Calculated properties

Task: estimate the optB88-vdW result for Pt5Au in P4/mmm, tetragonal (-2.4% biaxial strain in the (001) plane).
Answer: electronic DOS in a window of about ±0.2 eV centered on the Fermi energy 1.463 states/eV per atom and mean biaxial stress (tension positive) -5.319 GPa

Task: estimate the GGA-PBEsol result for CaTaIr2Al in I-4m2, tetragonal.
Answer: E_f -0.60 eV per atom

Task: estimate the PET-OMAD-S (machine-learned potential) result for NaPt2Se3 in R-3m, rhombohedral.
Answer: GH 14.57 GPa, VRH Young's modulus 38.24 GPa, elastic stiffness constant C11 83.80 GPa, elastic stiffness constant C12 30.16 GPa, elastic stiffness constant C13 22.04 GPa and elastic stiffness constant C33 31.29 GPa

Q: What does HSE give for Ta2Ti2Ir3Rh in Fmmm, orthorhombic (remark: without LO-TO splitting)?
A: The maximum zone-center phonon frequency (no LO-TO splitting) is 273 cm-1.